Within r2SCAN+rVV10, an Al adatom on Nb(100) (remark: this method missed its lab check on metal adatoms) is found to have an adsorption energy from the free atom (negative if bound) of -4.537 eV.

Nb on Ti's site in RuTi (space group Pm-3m) (rich limits set by the pure elements or spontaneous vacancies, ignoring other compounds) was studied in RPBE on r2SCAN geometries (remark: not checked against measurements), where its solution energy (Ru-rich, Nb from bulk Nb) equals -0.58 eV and its solution energy (Ti-rich, Nb from bulk Nb) equals 0.90 eV.

Within PBE0-D3(BJ)/SMD//B3LYP-D4, the rupture of the Si–N bond of Si(OSiH3)(NH2)2-NHSiH3 (a model cluster for silicon oxynitride) by a water molecule with the aid of NH3 in aqueous solution (microsolvated by 3 extra waters, 1 mol/L etchant, associative route) (remark: this method missed its lab check; in ωB97M-V/SMD it lies below a neighboring minimum, so is no barrier from that side) is found to have a Gibbs energy of the second transition state relative to the separated reactants (H transfer, 25 °C) of 38.1 kJ/mol, a Gibbs energy of the third transition state relative to the separated reactants (H transfer, 25 °C) of 33.8 kJ/mol and a Gibbs energy of the fifth transition state relative to the separated reactants (H transfer, 25 °C) of 32.7 kJ/mol.

Within ωB97M(2) with measured sublimation enthalpies and rev-vdW-DF2's formation energy of the solid, the reaction 5 MoH2Cp2(g) + 3 SiH4(g) → Mo5Si3(s) + 10 CpH(g) + 6 H2(g) (remark: the same calculation in ωB97M-V missed its lab check) is found to have a reaction enthalpy at 298 K of -2.23 eV.

Within HSE06 on r2SCAN+rVV10 geometries, polar orthorhombic (Pca21) HfO2 with Eu on 12.5% of the cation sites and compensating vacancies on 3.12% of the O sites (stress-free, one quasi-random Hf28Eu4O62 cell) (remark: not checked against measurements; 4f levels left out) is found to have a calculated band gap (counting any defect levels) of 5.4 eV.

An O atom (bonded to 3 In and 1 Ga; to 2 In and 1 Ga without the defect; 3.45 Å from the defect) at an O vacancy (charge +2; the missing O was bonded to 2 In, 1 Ga and 1 Zn; nearest metals In at 2.3 Å, In at 2.5 Å, Ga at 2.5 Å, Zn at 2.5 Å and In at 3.3 Å) in amorphous 1:2:1 indium-gallium-zinc oxide was studied in r2SCAN (remark: not checked against measurements; a learned potential made the glass; without the cell's charged background, about 0.2 eV higher per unit of positive charge; with the core hole its sign may differ), where its initial-state O 1s binding-energy shift (relative to its element's mean in the defect-free film) equals 0.15 eV and its initial-state O 1s binding-energy shift (relative to the same atom without the defect) equals 0.41 eV.

Within r2SCAN+rVV10, the reaction Mg-O + HCl → Mg-Cl + H-O of one molecule with one Mg-O bond in MgSiO3 (amorphous) (a single representative Mg–O bond, 2.1 Å, whose attacked Mg has 5 O nearest neighbours and whose leaving O has 1 Si and 3 Mg at angles of 89°, 94° and 141° to it, initial bare state) (remark: a learned potential made the glass) is found to have a Bader charge of the attacked Mg of 1.69 e and a Bader charge of the leaving O of -1.65 e.

Within HSE06 (partly with r2SCAN force constants) + T-matrix and Boltzmann transport, Hf incorporated on the In sublattice (Hf_In) in InN (charge state +1, free-carrier scattering neglected, defect concentration 1 × 10²⁰ cm⁻³, directionally averaged) (remark: the same calculation in r2SCAN missed its lab check on dopants that give free carriers; the defect's scattering is probably a little low) is found to have a lattice thermal conductivity at 200 K of 159 W/(m K), a lattice thermal conductivity at 400 K of 75.4 W/(m K) and a lattice thermal conductivity at 600 K of 47.9 W/(m K).